Calculated properties

r²SCAN run on Ag₃Al₄Zn₄ in #2, (1 0 0) surface plane, d_slab = 4.7 Å finished: density of states within about 0.2 eV of the Fermi energy = 0.343 states/eV per atom
r²SCAN run on GaTi₂ in #63, (0 0 1) surface plane, d_slab = 9.1 Å finished: density of states within about 0.2 eV of the Fermi energy = 1.352 states/eV per atom